Calculated properties

## UZr2N3 [C2/m]
DFT-r2SCAN results
area-averaged γ of the equilibrium crystal shape (ECS): 1.477 J/m2
Wulff shape flatness: 1
elongation of the Wulff shape: 1.02
nanoparticle formation energy (size 5 nm): -1.629 eV per atom

## Sc2SnTe [Cmcm]
r2SCAN+rVV10 results
mass per unit volume: 5.74 g/cm3
energy above the convex hull of competing phases: 41 meV/atom
atomization energy per atom: 4.60 eV per atom
electronic DOS g(E_F): 0.50 per eV per atom

## Bi3Ge6MoO18 [P3]
r2SCANh results
heat of formation: -1.6 eV per atom

## Ti5P3 [P63/mcm]
DFT-r2SCAN results
mass per unit volume: 4.77 g/cm3
energy above the convex hull of competing phases: 33 meV/atom
atomization energy per atom: 5.40 eV per atom
electronic DOS g(E_F): 0.87 per eV per atom
measured: density 4.82 g/cm³ (X-ray)